LDA predicts that FePt3Cd2 in P4/mmm, #123 has a DOS within ~0.2 eV of EF of 0.589 states/eV per atom, a spin polarization near EF of -49.33 % and a largest on-site spin moment of 2.927 Bohr magnetons. PBEsol predicts that CoNiV2Sb4 in P-3m1 has a DOS within ~0.2 eV of EF of 0.763 states/eV per atom. PBEsol predicts that Ru3CuAl2 in P3m1, #156 has a DOS within ~0.2 eV of EF of 0.865 states/eV per atom, a polycrystalline shear modulus in the Voigt-Reuss-Hill approximation of 89.52 GPa, a VRH-averaged elastic modulus E of 235.4 GPa, a stiffness matrix element C11 of 357.0 GPa, a stiffness matrix element C12 of 160.5 GPa and a stiffness matrix element C13 of 115.0 GPa. optPBE-vdW gives Ca2CuGe2 in C2/m, #12 a DOS within ~0.2 eV of EF of 0.329 states/eV per atom. LDA (VWN) gives AuPd4In in Cmmm, #65 a DOS within ~0.2 eV of EF of 0.449 states/eV per atom. MN15-L gives B11 TiAu in P4/nmm, #129 a DOS within ~0.2 eV of EF of 0.496 states/eV per atom and a Fermi-surface average of vF of 4.461 10⁵ m/s. optB88-vdW predicts that Pd2Pt6In in Imm2 has a DOS within ~0.2 eV of EF of 1.046 states/eV per atom. vdW-DF-C09 gives BaFeN3 in Pmc2_1, #26 a DOS within ~0.2 eV of EF of 0.285 states/eV per atom.